Simulation summary

The Sb$_{Ge}$ defect (site 1 of 2) in 4H-germanium (1-in-32 replacement) was studied in rev-vdW-DF2 (remark: doubtful: it includes the strain energy of another functional's geometry), where its substitution energy E$_{sub}$ equals 0.48 eV.
The neutral V$_{Li}$ defect (site 1 of 2) in Li$_4$Cd$_2$SiGeO$_8$ (No. 6) (relative to the pure elements, supercell of 32 atoms) was studied in DFT-PBEsol, where its formation energy equals 5.38 eV.
Within LAK, the (0 0 1) KSbS$_2$ surface (No. 15) (film 8.8 angstroms in thickness) (remark: doubtful: it includes the strain energy of another functional's geometry) is found to have a surface formation energy of 0.18 J m⁻².
Within PBE+D3(BJ), a 2D slab of In$_2$TeSe (No. 160) (1-layer) is found to have an energy of cleavage of 0.31 J m⁻².
Within DFT (LDA), MoAl$_{12}$ (No. 204) is found to have a N(E) within ~0.4 eV of E$_F$ of 0.326 states/eV per atom.
The neutral V$_{Si}$ defect (site 1 of 3) in GeSi$_7$ (No. 121) (Ge-rich environment, 32 atoms per supercell) was studied in PET-OMAD-S (machine-learned potential), where its formation energy equals 3.28 eV.
Within DFT-r2SCAN, the (0 1 0) RuPdGe$_2$ surface (No. 31) (film 17.4 angstroms in thickness) is found to have an electron work function of 4.80 eV.
The (10-10) surface of CdMgO2 (R-3m) (3.6 Å film) was studied in DFT-r2SCAN, where its ionization potential equals 4.94 eV.
Within SCAN, the (001) surface of CsSi (Cmcm) (9.7 Å film) is found to have an electron work function of 1.80 eV.
the (11$\bar{2}$0) Ga$_3$AlAs$_4$ surface (No. 160) (film 10.0 angstroms in thickness) was studied in HSE06+D3(BJ)-ATM, where its conduction band minimum below the vacuum level equals 4.14 eV.
Within DFT-PBEsol, a 2D slab of TiCrBr$_6$ is found to have a net magnetization of 0.50 Bohr magnetons per atom.
Within r²SCAN+rVV10, a 2D slab of TiS$_2$ (titanium disulphide) (No. 164) (4-layer slab) is found to have a N(E) within ~0.2 eV of E$_F$ of 0.087 states/eV per atom.
The (100) surface of K2HgO2 (I4/mmm) (5.8 Å film) was studied in HSE06@PBE, where its conduction band minimum below the vacuum level equals 2.41 eV.
Within DFT-PBE, Sn$_2$GeSeTe$_2$ (No. 156) is found to have a cell volume per atom of 29.7 Å3/atom.
Sn$_4$Hf$_3$GeN$_8$ (No. 6) was studied in PET-OMat-S (machine-learned potential), where its cell volume per atom equals 16.6 Å3/atom.
Within DFT-PBE, the Ta$_{Hf}$ defect in Hf$_2$SnGeO$_8$ (No. 71) (1-in-6 replacement) is found to have a computed width of the largest electronic gap close to E$_F$ of 1.997 eV and a computed E$_{gap}$ (HOMO-LUMO) of 0.000 eV.
Within DFT-PBE, Ba substituting for Rb in RbMgH3 (Pm-3m) (1 in 8) (remark: doubtful) is found to have a net spin magnetisation per cell of 0.000 μ_B and a maximum local spin moment of 0.000 μ_B.
SnSi$_7$C$_6$Ge$_2$ (No. 6) was studied in DFT-r2SCAN, where its N(E) within ~0.4 eV of E$_F$ equals 0.095 states/eV per atom.
Hf$_2$ZrCN (No. 160) was studied in PET-OMat-S (machine-learned potential), where its incompressibility equals 171 GPa.
Within EAM (force field), Pd (Fm-3m) is found to have a longitudinal sound velocity v$_l$ (polycrystalline) of 4.659 km/s, a v$_t$ (polycrystal) of 2.028 km/s and a Debye temperature (elastic) of 278.2 K. When Pd (Fm-3m) is measured, the longitudinal speed of sound is 4540 m/s, or 4.54 km/s (fcc, 293 K), the transverse speed of sound is 1900 m/s, or 1.9 km/s (fcc) and the Debye temperature is 274 K (low-temperature value).
the (1 1 0) B2 iron monoaluminide surface (film 6.2 angstroms in thickness) was studied in DFT (LDA) (remark: doubtful: it includes the strain energy of another functional's geometry), where its surface formation energy equals 2.62 J m⁻².
Al2NP (R3m) was studied in DFT-HSE06, where its computed bandgap energy equals 0.17 eV.
MgCdZn$_3$Se$_5$ (No. 160) was studied in DFT-PBE, where its unit-cell edge length a equals 4.155 Å and its cell parameter along the c axis equals 51.13 Å.
Within r²SCAN+rVV10, a 2D slab of WMo$_2$S$_3$Se$_3$ (No. 8) (1-layer) (remark: doubtful: it includes the strain energy of another functional's geometry) is found to have a heat of formation of -0.79 eV atom⁻¹.